With rev-vdW-DF2//r2SCAN+rVV10, we obtain for the reaction CH3S* → CH3* + S* at a full inhibitor layer of methanethiol (bound by MeSH → CH3S* + ½ H2; 6.2 per nm²) on clean TiN(100) surface (surface cell area 1.78 nm²) (remark: r2SCAN+rVV10 missed its lab check on layers' densities and losses; the products may lie far above their lowest places) a heat of reaction at the DFT energy level (ΔE), to adsorbed products of 1.14 eV.

With rev-vdW-DF2, we obtain for the reaction Sc(Me-amd)2* → Sc(Me-amd)* + Me-amd* on Al/Sc-terminated Al3Sc(111) (Me-amd: N,N'-dimethylacetamidinate) (remark: this method puts whole depositions too far uphill) a surface reaction energy ΔE, each adsorbate in its own cell of 0.57 eV.

With HSE06-D3(BJ)//r2SCAN+rVV10, we obtain for the reaction Cl* + H* → HCl(g) (recombinative desorption) at neighbouring atoms of two dimers in one row (Si-Cl and Si-H) on otherwise H-covered Si (001)-2×1 surface with −1.5% in-plane lattice strain (2.29 nm² supercell) (remark: not checked against measurements) a reaction energy with products at infinite separation of 3.18 eV.

With rev-vdW-DF2//r2SCAN+rVV10, we obtain for the reaction O-H* + Hf(NEtMe)4 → O-Hf(NEtMe)3* + HNEtMe (Hf(NEtMe)4 = tetrakis(ethylmethylamido)hafnium) on non-crystalline Ta₂O₅ with 4.7 surface OH groups per square nanometer (surface cell area 1.27 nm²) (remark: not checked against measurements; one patch of a glass that a learned potential made; the slab has a lower form) a reaction energy from the separated reactants to the adsorbed products of -2.62 eV, a ΔE, separated reactants → separated products of -1.71 eV and a ΔE_des (gaseous product) of 0.91 eV.

Calculations on chlorine loss from adsorbed SiCl₃ (SiCl₃* → SiCl₂* + Cl*) on the Si/Ti-terminated C54-TiSi₂(131) slab with bulk axes a < b < c with optB88-vdW//rev-vdW-DF2 (remark: not checked against measurements) yield a surface reaction energy ΔE, each adsorbate in its own cell of -1.16 eV.

Calculations on the reaction C2H5O* → C2H5* + O* at a full inhibitor layer of ethanol (bound by EtOH → C2H5O* + ½ H2; 4.7 per nm²) on Cu(111) (clean surface) (surface cell area 1.48 nm²) with r2SCAN+rVV10 (remark: this method missed its lab check on layers' densities and losses; the products may lie far above their lowest places) yield a heat of reaction at the DFT energy level (ΔE), to adsorbed products of 0.94 eV.

With RPBE//rev-vdW-DF2, we obtain for loss of one I atom from adsorbed SiH₃I to the surface, forming SiH₃* and I*, on Si-terminated WSi₂(112) in the tetragonal phase (remark: not checked against measurements) a surface reaction energy ΔE, each adsorbate in its own cell of -1.38 eV.

With ωB97M-V//r2SCAN+rVV10, we obtain for the etch step *AsH2 + *AsH → *As + AsH3(g) (AsH3 forming from AsH2 and a neighbouring AsH; once the site has reacted with 3 HF) on clean In₀.₅Ga₀.₅As(110) surface (1.46 nm² supercell) (remark: not checked against measurements; the alloy is an ordered stand-in; the initial surface may have a lower form) an overall reaction energy to the desorbed products of 1.61 eV and a reaction energy with the products still adsorbed of 0.67 eV.

With rev-vdW-DF2, we obtain for the reaction SiFCH3* → CH3* + SiF* on Si-terminated hexagonal MoSi2(10-11) (remark: not checked against measurements) a surface reaction energy ΔE, each adsorbate in its own cell of -0.11 eV.

With optB88-vdW//rev-vdW-DF2, we obtain for the reaction CH3CH2CH2CH2* → CH3CH2CH2CH* + H* on Mo(110) (remark: not checked against measurements) a surface reaction energy ΔE, each adsorbate in its own cell of -0.37 eV.

Calculations on the dissociation of Ta(CH₃CH(CH₂)CH₃)F₄* into Ta(CH₃C(CH₂)CH₃)F₄* and H* on Al-terminated Al₃Ta(110) with optB88-vdW//rev-vdW-DF2 (remark: this method puts whole depositions too far uphill) yield a surface reaction energy ΔE, each adsorbate in its own cell of 0.50 eV.

With RPBE//r2SCAN+rVV10, we obtain for the reaction C2H5O* + H2O → EtOH + OH* at a full inhibitor layer of ethanol (bound by EtOH → C2H5O* + ½ H2; 5.7 per nm²) on Ru(0001) (clean surface) (surface cell area 1.57 nm²) (remark: r2SCAN+rVV10 missed its lab check on layers' densities and losses) a reaction energy from the separated reactants to the adsorbed products of 0.37 eV, a ΔE, separated reactants → separated products of -0.51 eV and a ΔE_des (gaseous product) of -0.87 eV.

With r2SCAN+rVV10, we obtain for the reaction [C2H3O2]* + Mo(cht)(CO)3 → [C2H3O2]Mo(cht)(CO)2* + CO (Mo(cht)(CO)3 = tricarbonyl(cycloheptatriene)molybdenum) at a full inhibitor layer of acetic acid (bound by AcOH + NH2* → C2H3O2* + NH3; 4.3 per nm²) on a-Si₃N₄ with an areal density of 4.3 per nm² for NH₂ and 4.3 per nm² for NH (surface cell area 1.16 nm²) (remark: not checked against measurements; its edge-sharing tetrahedra may be unusually reactive; one patch of a glass that a learned potential made; the slab has a lower form) a reaction energy from the separated reactants to the adsorbed products of 0.60 eV and a ΔE, separated reactants → separated products of 0.80 eV.

Calculations on the dissociation of adsorbed CH₃CCHC(CH₃)O into adsorbed CH₃CCHCCH₃ and O on the Co/Si-terminated CoSi(100) surface with rev-vdW-DF2 (remark: not checked against measurements) yield a surface reaction energy ΔE, each adsorbate in its own cell of -0.05 eV.

With r2SCAN+rVV10, we obtain for the reaction C4H4N* + H2O → pyrrole + OH* at a full inhibitor layer of pyrrole (bound by pyrrole + OH* → C4H4N* + H2O; 3.3 per nm²) on amorphous HfO2 with 6.7 OH per nm² (1.19 nm² cell) (remark: this method missed its lab check on layers' densities and losses; one patch of a glass that a learned potential made) a reaction energy from the separated reactants to the adsorbed products of -1.23 eV, a ΔE, separated reactants → separated products of -0.30 eV and a ΔE_des (gaseous product) of 0.93 eV.

With RPBE//rev-vdW-DF2, we obtain for the reaction MeCpH* → (MeCp)* + H* on Rh(211) (MeCpH: 1-methylcyclopentadiene) (remark: not checked against measurements) a surface reaction energy ΔE, each adsorbate in its own cell of -0.20 eV.

With rev-vdW-DF2, we obtain for the dissociation of Mo(NH₂)Br* into MoBr* and NH₂* on Mo/N-terminated β-Mo₂N(001) (remark: this method puts whole depositions too far uphill; the program warned about an electronic state) a surface reaction energy ΔE, each adsorbate in its own cell of 0.70 eV.

Calculations on the reaction Ir(MeCp)(chd)* + O* → Ir(cyclo[C(CH2)CHCHCHCH])(chd)* + OH* on Ir(211) (chd: 1,3-cyclohexadiene) with rev-vdW-DF2 (remark: this method puts whole depositions too far uphill; a pose with a barely broken bond is lower) yield a surface reaction energy ΔE, each adsorbate in its own cell of -0.85 eV.

Calculations on the reaction [C4H10O3P]* + Ru(PhEt)(Et-chd) → [C4H10O3P]Ru(PhEt)* + Et-chd (Ru(PhEt)(Et-chd) = (1-ethyl-1,4-cyclohexadiene)(ethylbenzene)ruthenium) at a full inhibitor layer of butylphosphonic acid (bound by BuPO3H2 + OH* → PC4H10O3* + H2O; 0.7 per nm²) on SiOCH, modeled as methylated amorphous SiO₂ with 2.8 Si-CH₃ and 1.4 OH per nm² (surface cell area 1.45 nm²) with rev-vdW-DF2//r2SCAN+rVV10 (remark: not checked against measurements; one patch of a glass that a learned potential made; the slab may have a lower form) yield a ΔE, separated reactants → separated products of 2.67 eV.

Calculations on the reaction CH3CHCH* → CH2CHCH* + H* on Si-terminated TaSi2(10-12) with rev-vdW-DF2 (remark: not checked against measurements) yield a surface reaction energy ΔE, each adsorbate in its own cell of 0.00 eV.

With rev-vdW-DF2//r2SCAN+rVV10, we obtain for the reaction [C6H4N3]H* + HfCl4 → [C6H4N3]HfCl3* + HCl at a full inhibitor layer of benzotriazole (bound by benzotriazole → C6H5N3*; 2.0 per nm²) on W(110) (clean surface) (surface cell area 1.48 nm²) (remark: not checked against measurements) a reaction energy from the separated reactants to the adsorbed products of -0.16 eV and a ΔE, separated reactants → separated products of 0.27 eV.

With HSE06-D3(BJ)//r2SCAN+rVV10, we obtain for the reaction SiH2(g) + H* → SiH3* (insertion in a surface bond) at a surface Si atom on Si(001)-(2×1):H with a single C atom directly beneath the reaction site (2.36 nm² supercell) (remark: not checked against measurements; a structure isn't fully relaxed) a reaction energy from separated reactants to product of -2.99 eV.

Calculations on the reaction O-[C3H9Si]* + MoO2Cl2 → O-MoOCl2(O[C3H9Si])* at a full inhibitor layer of (dimethylamino)trimethylsilane (bound by SiMe3(NMe2) + H* → SiC3H9* + C2H7N; 2.7 per nm²) on amorphous MoO₃ with an OH density of 4.1 nm⁻², as a model of native Mo oxide (surface cell area 1.46 nm²) with HSE06-D3(BJ)//r2SCAN+rVV10 (remark: not checked against measurements; one patch of a glass that a learned potential made) yield a reaction energy from the separated reactants to the adsorbed products of -0.30 eV.

Calculations on Al(C₂H₅)₂Cl(a) → Al(C₂H₅)₂(a) + Cl(a) on the Al-terminated (100) face of RuAl with optB88-vdW//rev-vdW-DF2 (remark: this method puts whole depositions too far uphill) yield a surface reaction energy ΔE, each adsorbate in its own cell of 0.53 eV.

Calculations on the reaction O-H* + MoO2Cl2 → O-MoO2Cl* + HCl at a full inhibitor layer of HCOOH (bound by HCOOH + OH* → CHO2* + H2O; 4.5 per nm²) on non-crystalline Al₂O₃ with 7.2 surface OH groups per square nanometer (surface cell area 1.11 nm²) with HSE06-D3(BJ)//r2SCAN+rVV10 (remark: not checked against measurements; one patch of a glass that a learned potential made; the slab has a lower form) yield a reaction energy from the separated reactants to the adsorbed products of 0.33 eV and a ΔE, separated reactants → separated products of 0.16 eV.

With RPBE//rev-vdW-DF2, we obtain for the reaction AlH2Br* → AlH2* + Br* on Al-terminated γ-TiAl(110) (remark: this method puts whole depositions too far uphill; a bond is so stretched that an adsorbate may be little more than its pieces) a surface reaction energy ΔE, each adsorbate in its own cell of 0.38 eV.

Calculations on the ALD surface step Ni(CH₃NC(CH₃)NCH₂)* → Ni* + CH₃NC(CH₃)NCH₂* on the Al/Ni-terminated NiAl(110) slab with optB88-vdW//rev-vdW-DF2 (remark: this method puts whole depositions too far uphill) yield a surface reaction energy ΔE, each adsorbate in its own cell of 0.09 eV.

With RPBE//rev-vdW-DF2, we obtain for SiCl₂F₂(a) → SiClF₂(a) + Cl(a) on the Si-terminated (101̄2) face of NbSi₂ (remark: not checked against measurements) a surface reaction energy ΔE, each adsorbate in its own cell of -0.49 eV.

With r2SCAN on r2SCAN+rVV10 geometries, we obtain for the reaction Si-N + HF → Si-F + H-N of one molecule with one Si-N bond in hydrogenated silicon nitride glass (SiN:H, H atomic fraction 20%) represented by Si₄₄N₆₂H₂₆ (bond selected as typical, Si–N distance 1.8 Å, first shell of 4 N for the attacked Si and 3 Si for the leaving N, Si–N–Si angles involving the bond 113°, 140°) (remark: the same calculation in r2SCAN+rVV10 missed its lab check on reaction energies; the glass is a bond-switching model; the attacked bond doesn't fully break) a ΔE_rxn (vs. free molecule + empty glass, negative = favourable) of 0.62 eV.

With optB88-vdW//rev-vdW-DF2, we obtain for the reaction C2H6* → 2 CH3* on N-terminated ε-TaN(10-11) (remark: not checked against measurements) a surface reaction energy ΔE, each adsorbate in its own cell of -0.82 eV.